Relaxed structures from a DFT study of a Mo vacancy near the interface of amorphous HfO2 on monolayer MoS2

They can include metastable forms and reference structures, such as a clean host or a free molecule. Learned potentials proposed many of the starting structures, and made any amorphous part.

A periodic cell (H8Hf46Mo15O96S32, charge -4), relaxed in HSE06+D3(BJ):
197
Lattice="12.6898 0 0 0 10.9897 0 0 0 19.6023" pbc="T T T"
S 7.909 1.613 1.511
S 11.11 1.619 1.513
S 9.545 4.329 1.542
S 12.686 4.295 1.517
S 1.583 6.99 1.535
S 7.912 7.097 1.504
S 11.1 7.063 1.487
S 3.151 9.739 1.524
S 0.049 9.834 1.517
S 9.524 9.878 1.493
S 4.769 1.643 1.623
S 3.197 4.282 1.617
S 6.358 4.339 1.557
S 4.738 7.061 1.578
S 6.286 9.886 1.552
S 1.887 1.396 2.104
Mo 9.507 0.728 3.038
Mo 9.506 6.187 3.038
Mo 1.591 8.817 3.043
Mo 7.914 8.938 3.021
Mo 11.121 8.907 3.002
Mo 6.369 0.706 3.091
Mo 12.556 0.654 3.108
Mo 4.824 3.446 3.138
Mo 7.95 3.442 3.066
Mo 11.11 3.419 3.1
Mo 1.523 3.514 3.139
Mo 3.173 6.119 3.11
Mo 12.652 6.12 3.058
Mo 6.369 6.17 3.076
Mo 4.752 8.888 3.075
S 1.913 1.378 4.124
S 11.074 7.104 4.548
S 9.523 9.829 4.504
S 7.947 1.615 4.608
S 6.414 4.376 4.634
S 9.515 4.371 4.603
S 1.557 7.024 4.602
S 4.775 7.069 4.612
S 7.941 7.131 4.578
S 3.134 9.735 4.574
S 0.03 9.759 4.558
S 6.327 9.843 4.592
S 4.856 1.643 4.667
S 11.032 1.577 4.669
S 3.208 4.315 4.683
S 12.641 4.358 4.678
H 11.549 7.364 6.625
H 8.963 10.089 6.602
H 8.872 3.353 7.109
O 2.293 1.856 7.166
H 6.28 5.44 7.277
O 11.845 10.627 7.343
Hf 10.637 1.14 7.427
O 12.159 7.434 7.381
O 9.074 10.684 7.355
O 11.935 2.55 7.5
O 1.496 4.679 7.648
O 6.65 6.278 7.574
O 3.562 6.582 7.588
O 5.263 3.836 7.784
O 8.823 2.813 7.913
O 4.226 9.707 7.888
O 1.831 9.671 8.024
Hf 3.526 4.702 8.159
Hf 3 0.411 8.287
O 5.063 1.033 8.278
Hf 0.989 2.761 8.333
O 10.974 4.925 8.437
Hf 12.589 9.212 8.415
O 7.462 8.933 8.522
Hf 6.494 2.547 8.622
Hf 0.037 5.767 8.565
Hf 3.193 8.12 8.676
Hf 5.897 10.189 8.842
O 1.241 7.407 9.131
O 7.409 0.632 9.239
O 1.002 1.046 9.338
Hf 7.104 7.01 9.271
O 10.325 0.708 9.386
O 9.01 6.351 9.448
O 10.626 8.789 9.424
Hf 9.032 10.017 9.376
O 2.939 3.138 9.488
O 7.378 4.327 9.582
Hf 9.508 4.329 9.623
O 5.189 7.96 9.615
O 0.652 4.173 10.04
O 3.541 5.534 10.073
O 3.095 0.067 10.313
O 12.087 6.475 10.435
O 0.375 9.606 10.385
O 5.875 2.478 10.515
O 11.055 3.155 10.605
O 2.985 8.188 10.835
O 5.734 10.504 10.785
Hf 10.123 7.295 10.935
O 8.375 8.485 10.861
O 8.493 2.592 11.012
O 6.435 6.168 11.099
Hf 1.103 0.42 11.207
Hf 0.807 7.821 11.211
Hf 10.24 1.504 11.282
Hf 2.667 3.98 11.297
O 8.797 10.876 11.3
Hf 7.032 1.018 11.416
O 10.158 5.285 11.405
Hf 4.523 6.791 11.352
Hf 6.722 4.109 11.547
Hf 12.09 4.644 11.654
Hf 3.968 10.068 11.828
O 1.387 5.525 11.969
O 1.702 2.235 12.075
O 11.556 8.172 12.133
O 11.964 0.697 12.176
O 4.731 4.365 12.169
O 5.179 8.499 12.46
O 2.03 10.188 12.519
Hf 8.182 9.251 12.763
O 6.747 2.396 13.023
O 8.084 4.629 13.033
O 9.197 7.35 13.001
O 4.486 0.474 13.066
O 1.41 7.863 13.084
O 3.666 6.535 13.235
O 7.083 10.852 13.19
O 9.734 1.652 13.275
O 12.249 3.555 13.36
O 9.88 9.784 13.51
O 2.655 4.017 13.6
O 12.105 6.116 13.7
Hf 1.682 6.046 14.025
Hf 11.103 0.324 14.131
Hf 1.246 2.564 14.132
Hf 10.969 7.913 14.069
O 5.936 5.934 14.181
Hf 8.452 2.971 14.28
Hf 4.987 7.76 14.347
Hf 4.51 4.479 14.399
Hf 7.979 6.238 14.403
O 7.131 8.272 14.396
Hf 1.534 9.413 14.418
Hf 5.817 0.83 14.461
O 12.18 9.56 14.518
O 1.618 0.499 14.661
O 3.48 9.047 14.88
O 4.687 2.481 15.049
Hf 11.484 4.745 15.214
O 9.929 6.148 15.151
O 12.363 1.727 15.322
O 0.847 4.513 15.332
O 10.112 3.235 15.43
O 1.233 7.499 15.418
O 7.461 1.735 15.526
O 7.743 4.494 15.502
O 3.291 5.717 15.506
O 5.641 10.22 15.674
O 10.127 0.481 15.8
O 9.892 8.66 15.88
O 2.175 2.561 16.076
O 5.17 7.739 16.359
O 5.205 4.466 16.532
O 11.907 6.451 16.514
O 7.776 6.879 16.474
Hf 1.22 0.679 16.709
Hf 7.006 8.829 16.663
O 1.571 9.637 16.662
Hf 3.837 9.464 16.899
Hf 11.158 2.019 17.04
Hf 4.156 2.447 17.039
Hf 10.098 7.081 17.143
O 8.027 10.474 17.101
O 3.275 0.497 17.235
O 11.76 3.998 17.157
Hf 1.146 3.936 17.31
Hf 7.131 5.013 17.344
Hf 0.753 7.679 17.302
O 12.009 0.082 17.377
Hf 10.192 10.146 17.383
Hf 7.662 1.481 17.521
Hf 3.721 5.924 17.465
O 5.717 1.561 17.787
O 2.969 7.848 17.761
O 1.551 5.867 17.855
O 11.527 8.445 17.92
O 0.497 2.148 17.997
O 3.165 3.946 18.014
O 7.795 3.369 18.061
O 9.683 1.189 18.159
O 9.071 5.628 18.224
O 5.59 9.306 18.164
O 8.859 8.486 18.253
O 5.578 5.96 18.496
H 9.407 4.99 18.866
H 5.769 9.779 18.991
H 8.724 8.315 19.194
H 5.61 6.408 19.357

A periodic cell (H8Hf46Mo15O96S32, charge +2), relaxed in HSE06+D3(BJ):
197
Lattice="12.6898 0 0 0 10.9897 0 0 0 19.6023" pbc="T T T"
S 6.728 1.057 1.443
S 0.221 0.986 1.575
S 9.801 1.012 1.565
S 4.956 3.635 1.572
S 1.784 3.704 1.592
S 8.201 3.755 1.557
S 11.352 3.753 1.551
S 3.373 6.42 1.59
S 6.569 6.381 1.569
S 0.223 6.489 1.564
S 9.745 6.5 1.561
S 4.975 9.038 1.562
S 1.851 9.222 1.62
S 8.09 9.233 1.599
S 11.328 9.234 1.558
S 3.524 0.868 1.927
Mo 8.154 0.141 3.047
Mo 11.332 0.066 3.111
Mo 0.207 2.813 3.126
Mo 6.619 2.786 3.068
Mo 9.776 2.85 3.091
Mo 1.78 5.537 3.121
Mo 4.974 5.481 3.101
Mo 8.171 5.564 3.104
Mo 11.329 5.582 3.096
Mo 6.486 8.216 3.08
Mo 0.214 8.307 3.113
Mo 9.728 8.324 3.09
Mo 1.721 0.073 3.164
Mo 3.314 2.811 3.162
Mo 3.41 8.224 3.178
S 6.585 1.01 4.568
S 9.745 1.017 4.614
S 4.987 3.65 4.642
S 8.179 3.743 4.62
S 11.326 3.775 4.638
S 6.552 6.418 4.638
S 9.738 6.504 4.641
S 8.076 9.25 4.571
S 11.305 9.232 4.615
S 0.159 0.988 4.68
S 1.759 3.74 4.695
S 3.389 6.371 4.656
S 0.207 6.486 4.654
S 4.922 9.103 4.66
S 1.786 9.206 4.684
S 3.219 0.992 4.824
O 2.536 1.286 6.159
H 8.168 10.1 6.707
H 10.533 8.077 6.815
H 8.258 3.532 7.145
O 11.225 10.814 7.149
O 11.385 7.952 7.236
O 11.297 2.626 7.355
O 8.479 10.731 7.359
Hf 9.964 1.237 7.461
H 5.555 5.573 7.524
O 6.042 6.41 7.601
O 2.779 6.716 7.677
O 8.189 2.954 7.918
O 4.599 4.076 7.906
O 3.649 9.985 7.878
O 0.615 4.984 7.986
O 1.26 10.051 7.956
Hf 2.437 0.803 8.269
O 4.52 1.291 8.288
O 1.982 2.878 8.342
Hf 2.797 4.825 8.288
O 10.453 5.018 8.434
Hf 11.899 6.307 8.368
Hf 12.049 9.66 8.493
Hf 2.545 8.421 8.597
O 6.864 9.072 8.568
Hf 5.933 2.78 8.688
Hf 12.616 3.124 8.736
Hf 5.337 10.404 8.845
O 0.494 7.857 8.977
O 6.865 0.822 9.242
O 0.295 1.204 9.265
Hf 6.51 7.128 9.322
O 9.849 0.752 9.379
Hf 8.468 10.099 9.426
O 8.464 6.49 9.465
O 10.085 8.902 9.472
O 6.806 4.547 9.641
O 4.557 8.107 9.562
Hf 8.935 4.465 9.685
O 3.009 5.306 10.222
O 2.55 0.345 10.274
O 10.687 3.252 10.406
O 11.636 6.531 10.388
O 12.507 9.873 10.485
O 5.346 2.658 10.571
O 0.425 3.852 10.574
O 2.316 8.296 10.681
O 5.208 10.678 10.783
O 8.062 2.79 10.934
O 7.825 8.61 10.891
Hf 9.561 7.401 10.98
O 5.749 6.333 11.134
Hf 0.593 0.669 11.217
Hf 0.211 8.028 11.195
O 8.298 0.054 11.294
Hf 9.755 1.668 11.255
Hf 3.861 7.053 11.279
Hf 6.533 1.182 11.418
O 9.679 5.363 11.408
Hf 6.14 4.293 11.641
Hf 11.644 4.764 11.743
Hf 2.174 4.115 11.755
Hf 3.448 10.388 11.863
O 0.871 5.688 12.073
O 11.018 8.282 12.111
O 11.48 0.943 12.197
O 1.426 2.269 12.332
O 4.245 4.314 12.436
O 4.47 8.691 12.441
O 1.518 10.411 12.515
Hf 7.678 9.43 12.781
O 4.014 0.8 13.012
O 6.334 2.554 13.019
O 8.688 7.517 13.019
O 7.55 4.836 13.052
O 0.882 8.061 13.054
O 6.551 0.021 13.173
O 9.23 1.864 13.233
O 3.132 6.636 13.185
O 11.787 3.681 13.404
O 9.383 9.967 13.503
O 11.584 6.269 13.72
O 2.105 4.234 13.795
Hf 10.571 0.528 14.129
Hf 1.143 6.27 14.092
Hf 10.463 8.097 14.083
Hf 0.755 2.671 14.273
Hf 7.967 3.181 14.292
O 5.408 6.109 14.273
Hf 4.408 7.899 14.335
Hf 7.453 6.441 14.431
O 6.564 8.462 14.357
Hf 1.003 9.617 14.411
Hf 5.332 1.069 14.455
Hf 4.018 4.66 14.542
O 11.659 9.77 14.498
O 1.157 0.659 14.772
O 2.939 9.219 14.881
O 4.178 2.656 15.171
O 9.405 6.341 15.175
Hf 10.972 4.944 15.267
O 11.861 1.862 15.388
O 0.322 4.719 15.427
O 0.66 7.725 15.421
O 6.939 1.971 15.545
O 9.622 3.413 15.451
O 7.234 4.692 15.543
O 2.807 6.028 15.551
O 5.108 10.482 15.646
O 9.593 0.691 15.803
O 9.394 8.861 15.867
O 1.655 2.733 16.189
O 4.65 8.003 16.367
O 11.374 6.642 16.539
O 7.245 7.121 16.486
Hf 6.45 9.089 16.587
O 4.662 4.668 16.65
O 1.032 9.806 16.712
Hf 0.681 0.837 16.808
Hf 3.286 9.645 16.883
Hf 10.631 2.219 17.067
Hf 3.627 2.588 17.145
Hf 9.559 7.276 17.144
O 7.484 10.707 17.131
O 11.215 4.196 17.234
Hf 6.581 5.252 17.347
Hf 0.202 7.874 17.317
Hf 9.649 10.339 17.334
O 2.734 0.668 17.367
Hf 0.608 4.127 17.379
O 11.453 0.268 17.462
Hf 7.139 1.725 17.529
Hf 3.172 6.124 17.529
O 2.462 8.056 17.848
O 5.196 1.703 17.943
O 1.017 6.069 17.935
O 11.006 8.615 17.964
O 12.635 2.34 18.078
O 2.64 4.132 18.116
O 5.059 9.658 18.144
O 9.129 1.451 18.192
O 7.169 3.611 18.161
O 8.544 5.813 18.243
O 8.371 8.705 18.236
H 5.22 10.546 18.491
H 8.926 5.01 18.604
O 5.047 6.296 18.55
H 5.195 7.121 19.023
H 8.232 8.681 19.188

A periodic cell (H8Hf46Mo15O96S32, charge -1, net moment 1 μB), relaxed in HSE06+D3(BJ):
197
Lattice="12.6898 0 0 0 10.9897 0 0 0 19.6023" pbc="T T T"
S 6.617 0.922 1.464
S 4.857 3.497 1.546
S 8.117 3.631 1.546
S 11.247 3.632 1.534
S 3.25 6.25 1.543
S 0.108 6.359 1.546
S 4.86 8.862 1.52
S 0.125 0.848 1.558
S 9.704 0.889 1.56
S 1.682 3.56 1.562
S 6.48 6.249 1.569
S 9.642 6.387 1.551
S 1.714 9.087 1.564
S 7.939 9.122 1.631
S 11.202 9.121 1.562
S 3.427 0.721 1.93
Mo 8.084 0.04 3.08
Mo 0.105 2.686 3.097
Mo 3.226 2.676 3.143
Mo 6.525 2.688 3.051
Mo 9.685 2.729 3.082
Mo 4.868 5.333 3.068
Mo 1.666 5.39 3.089
Mo 8.087 5.427 3.094
Mo 11.222 5.462 3.08
Mo 3.261 8.074 3.087
Mo 6.363 8.056 3.113
Mo 0.106 8.178 3.088
Mo 9.604 8.2 3.085
Mo 1.641 10.911 3.139
Mo 11.235 10.95 3.104
S 6.501 0.892 4.545
S 0.089 0.867 4.649
S 9.672 0.917 4.633
S 4.904 3.52 4.615
S 8.085 3.617 4.616
S 11.238 3.657 4.613
S 3.279 6.245 4.606
S 6.448 6.237 4.616
S 0.105 6.355 4.628
S 9.639 6.384 4.634
S 4.846 8.948 4.6
S 1.706 9.046 4.635
S 7.956 9.128 4.587
S 11.191 9.108 4.578
S 3.194 0.823 4.739
S 1.659 3.606 4.665
O 2.551 1.107 6.15
H 11.072 8.313 6.479
H 8.24 10.071 6.686
H 8.221 3.608 7.104
O 11.257 10.824 7.181
O 11.543 8.063 7.287
Hf 9.975 1.216 7.376
O 11.246 2.66 7.42
H 5.594 5.704 7.396
O 8.46 10.7 7.386
O 6.17 6.456 7.586
O 2.739 6.723 7.672
O 8.144 3.112 7.933
O 4.601 4.167 7.924
O 0.602 4.994 8.04
O 3.736 9.991 8.012
O 1.339 10.051 7.989
Hf 2.503 0.83 8.173
O 4.567 1.399 8.202
O 1.97 2.876 8.34
Hf 2.779 4.846 8.272
O 10.463 5.106 8.426
Hf 11.929 6.371 8.355
Hf 12.146 9.736 8.538
Hf 2.606 8.406 8.637
Hf 5.959 2.909 8.67
O 6.87 9.093 8.66
Hf 5.476 10.581 8.717
Hf 12.602 3.122 8.752
O 0.558 7.873 9.07
O 6.91 0.98 9.232
O 9.823 0.798 9.347
O 0.224 1.181 9.267
Hf 6.517 7.118 9.344
Hf 8.54 10.094 9.439
O 8.505 6.539 9.497
O 4.527 7.846 9.548
O 10.148 8.932 9.524
Hf 8.956 4.525 9.651
O 6.805 4.662 9.674
O 2.999 5.313 10.224
O 2.553 0.437 10.261
O 10.708 3.299 10.38
O 11.661 6.551 10.396
O 12.568 9.895 10.549
O 5.359 2.735 10.563
O 0.448 3.831 10.607
O 2.393 8.358 10.739
O 5.24 10.697 10.662
O 8.073 2.864 10.934
O 7.895 8.645 10.93
Hf 9.606 7.421 11.012
Hf 0.635 0.714 11.216
Hf 9.754 1.714 11.22
O 5.826 6.386 11.248
Hf 0.259 8.036 11.218
O 8.297 0.106 11.276
Hf 3.905 7.009 11.322
Hf 6.512 1.226 11.393
O 9.708 5.381 11.426
Hf 6.183 4.342 11.665
Hf 11.669 4.789 11.732
Hf 2.192 4.137 11.765
Hf 3.476 10.405 11.771
O 0.906 5.734 12.077
O 11.072 8.299 12.136
O 11.49 1.004 12.168
O 1.468 2.297 12.371
O 4.264 4.429 12.434
O 4.526 8.729 12.408
O 1.59 10.473 12.531
Hf 7.722 9.481 12.789
O 4.125 0.825 12.9
O 6.356 2.601 13.017
O 8.739 7.556 13.049
O 7.586 4.877 13.083
O 0.932 8.106 13.078
O 6.592 0.07 13.16
O 9.249 1.916 13.218
O 3.167 6.703 13.288
O 11.822 3.732 13.405
O 9.434 10.017 13.486
O 2.127 4.288 13.8
O 11.624 6.322 13.759
Hf 10.603 0.591 14.111
Hf 1.17 6.317 14.126
Hf 10.505 8.145 14.106
Hf 0.782 2.725 14.292
Hf 7.987 3.215 14.312
O 5.436 6.19 14.319
Hf 4.479 8.015 14.328
Hf 5.35 1.12 14.436
O 6.623 8.518 14.363
Hf 1.044 9.669 14.418
Hf 7.488 6.487 14.452
O 11.7 9.832 14.486
Hf 4.03 4.754 14.577
O 1.192 0.71 14.782
O 2.97 9.273 14.899
O 4.184 2.706 15.14
O 9.436 6.388 15.202
Hf 10.993 4.995 15.293
O 11.884 1.908 15.375
O 9.65 3.456 15.445
O 0.338 4.755 15.446
O 0.673 7.777 15.442
O 6.951 2.005 15.552
O 7.255 4.738 15.555
O 2.774 6.009 15.632
O 5.145 10.52 15.612
O 9.626 0.729 15.784
O 9.431 8.905 15.867
O 1.672 2.78 16.199
O 4.686 8.073 16.355
O 7.282 7.172 16.498
O 11.399 6.68 16.576
Hf 6.484 9.129 16.621
O 4.683 4.699 16.657
O 1.06 9.853 16.721
Hf 0.711 0.88 16.817
Hf 3.316 9.685 16.904
Hf 10.656 2.259 17.067
Hf 3.647 2.644 17.136
O 7.517 10.754 17.1
O 11.232 4.235 17.24
Hf 9.587 7.335 17.172
O 2.762 0.712 17.349
Hf 0.232 7.922 17.348
Hf 9.676 10.394 17.343
O 11.48 0.312 17.44
Hf 0.626 4.17 17.408
Hf 6.61 5.298 17.373
Hf 7.143 1.752 17.561
Hf 3.18 6.145 17.6
O 2.478 8.09 17.832
O 5.201 1.757 17.912
O 11.035 8.682 17.947
O 1.024 6.11 17.963
O 12.646 2.378 18.063
O 7.198 3.642 18.131
O 2.651 4.162 18.124
O 5.089 9.688 18.14
O 9.155 1.483 18.162
O 8.566 5.849 18.221
O 8.402 8.774 18.254
O 5.075 6.346 18.522
H 8.938 5.124 18.727
H 5.25 10.47 18.679
H 5.198 7.018 19.207
H 8.241 8.775 19.214

A periodic cell (H8Hf46Mo16O96S32), relaxed in r2SCAN+rVV10:
198
Lattice="12.6898 0 0 0 10.9897 0 0 0 19.6023" pbc="T T T"
S 7.538 1.438 1.531
S 9.154 4.165 1.54
S 1.228 6.925 1.546
S 7.54 6.929 1.523
S 10.742 6.913 1.505
S 9.15 9.704 1.532
S 12.345 9.687 1.513
S 1.221 1.436 1.566
S 4.367 1.442 1.571
S 10.744 1.444 1.559
S 2.794 4.178 1.593
S 5.951 4.18 1.55
S 12.335 4.169 1.551
S 4.36 6.947 1.585
S 2.814 9.693 1.557
S 5.956 9.692 1.572
Mo 2.793 0.522 3.135
Mo 5.965 0.527 3.119
Mo 9.134 0.531 3.089
Mo 12.32 0.507 3.107
Mo 1.211 3.26 3.141
Mo 4.386 3.268 3.135
Mo 7.554 3.271 3.089
Mo 10.738 3.275 3.115
Mo 2.797 6.015 3.135
Mo 5.969 6.018 3.102
Mo 9.139 6.016 3.068
Mo 12.323 6.012 3.091
Mo 1.222 8.758 3.093
Mo 4.385 8.771 3.132
Mo 7.553 8.76 3.083
Mo 10.752 8.754 3.051
S 9.137 4.2 4.649
S 7.568 6.936 4.639
S 10.715 6.931 4.611
S 12.321 9.648 4.626
S 9.161 9.652 4.593
S 1.186 1.415 4.679
S 4.384 1.435 4.693
S 7.554 1.449 4.66
S 10.707 1.428 4.66
S 2.807 4.184 4.704
S 5.988 4.194 4.664
S 12.311 4.203 4.674
S 1.206 6.934 4.67
S 4.399 6.931 4.681
S 2.789 9.669 4.682
S 5.989 9.678 4.679
H 8.853 10.143 6.705
H 11.067 7.47 7.018
O 2.315 2.073 7.244
H 8.847 3.44 7.176
O 11.718 10.696 7.285
O 11.888 2.609 7.354
H 6.116 5.462 7.443
O 11.953 7.548 7.394
O 8.969 10.827 7.375
Hf 10.547 1.23 7.57
O 1.412 4.797 7.628
O 6.529 6.335 7.565
O 3.46 6.656 7.642
O 5.148 3.908 7.801
O 4.128 9.828 7.837
O 8.772 2.844 7.941
O 1.724 9.813 7.983
Hf 2.92 0.55 8.339
O 4.99 1.122 8.279
Hf 3.415 4.762 8.284
Hf 0.862 2.887 8.361
O 10.836 5.019 8.364
Hf 12.478 9.324 8.428
O 7.386 9.006 8.496
Hf 12.611 5.853 8.587
Hf 6.411 2.622 8.675
Hf 3.074 8.254 8.654
Hf 5.8 10.241 8.866
O 1.117 7.544 9.079
O 7.32 0.706 9.268
O 0.859 1.143 9.316
Hf 7.023 7.072 9.278
O 8.934 6.463 9.444
O 10.526 8.879 9.431
Hf 8.92 10.092 9.428
O 10.293 0.747 9.466
O 2.8 3.23 9.596
O 7.294 4.437 9.576
Hf 9.428 4.431 9.632
O 5.117 8.117 9.592
O 0.411 4.29 9.923
O 3.523 5.587 10.169
O 2.987 0.211 10.341
O 0.262 9.736 10.381
O 5.768 2.571 10.54
O 12.013 6.578 10.465
O 10.945 3.222 10.601
O 2.878 8.323 10.785
O 5.611 10.605 10.8
O 8.262 8.571 10.871
O 8.38 2.685 11.031
Hf 10.035 7.384 10.962
O 6.322 6.258 11.114
Hf 0.985 0.553 11.212
Hf 0.699 7.966 11.198
Hf 10.133 1.6 11.345
Hf 4.439 7 11.321
O 8.698 10.964 11.337
Hf 6.925 1.097 11.447
O 10.078 5.37 11.402
Hf 2.759 4.03 11.457
Hf 6.667 4.195 11.574
Hf 12.023 4.707 11.656
Hf 3.857 10.22 11.878
O 1.335 5.471 11.982
O 1.612 2.336 12.109
O 11.871 0.792 12.225
O 11.464 8.297 12.151
O 4.703 4.293 12.294
O 5.062 8.635 12.506
O 1.894 10.278 12.512
Hf 8.088 9.333 12.784
O 9.108 7.429 13.01
O 4.363 0.655 13.074
O 6.682 2.47 13.06
O 8.023 4.715 13.052
O 1.335 7.921 13.057
O 3.583 6.588 13.163
O 6.962 10.915 13.204
O 9.636 1.728 13.325
O 12.137 3.613 13.388
O 9.784 9.868 13.545
O 2.611 4.061 13.699
O 12.025 6.187 13.667
Hf 1.619 6.109 14.01
Hf 10.891 7.976 14.083
Hf 11.011 0.391 14.165
Hf 1.155 2.63 14.161
O 5.854 5.992 14.212
Hf 8.367 3.055 14.304
Hf 7.888 6.324 14.412
Hf 4.86 7.788 14.357
O 7.021 8.356 14.415
Hf 1.436 9.49 14.406
Hf 5.728 0.925 14.472
Hf 4.471 4.505 14.461
O 12.085 9.622 14.579
O 1.541 0.576 14.689
O 3.391 9.139 14.859
O 4.62 2.543 15.153
Hf 11.401 4.817 15.19
O 9.83 6.207 15.153
O 0.77 4.601 15.342
O 12.278 1.797 15.371
O 1.205 7.57 15.402
O 10.019 3.309 15.484
O 7.645 4.567 15.531
O 3.271 5.863 15.495
O 7.357 1.828 15.56
O 5.544 10.341 15.692
O 10.015 0.574 15.838
O 9.75 8.753 15.901
O 2.097 2.632 16.129
O 11.822 6.599 16.419
O 5.083 7.839 16.384
O 7.686 6.968 16.493
O 5.122 4.543 16.622
Hf 6.923 8.933 16.609
Hf 1.112 0.757 16.738
O 1.475 9.714 16.667
Hf 3.734 9.553 16.869
Hf 11.057 2.13 17.061
Hf 4.066 2.501 17.118
Hf 10.003 7.151 17.126
O 11.666 4.132 17.18
O 7.912 10.571 17.191
O 3.176 0.569 17.318
Hf 1.058 4.025 17.312
Hf 7.034 5.11 17.348
Hf 0.657 7.771 17.265
O 11.906 0.162 17.433
Hf 10.091 10.224 17.381
Hf 7.58 1.595 17.529
Hf 3.639 6.03 17.465
O 2.902 7.955 17.823
O 5.633 1.612 17.941
O 1.457 5.966 17.867
O 0.377 2.255 18.034
O 11.435 8.504 17.955
O 3.082 4.041 18.072
O 9.581 1.319 18.219
O 7.661 3.479 18.168
O 9.006 5.698 18.247
O 5.491 9.468 18.166
O 8.775 8.543 18.269
O 5.508 6.142 18.533
H 5.687 10.332 18.56
H 9.382 4.909 18.654
H 5.669 6.962 19.016
H 8.641 8.363 19.206
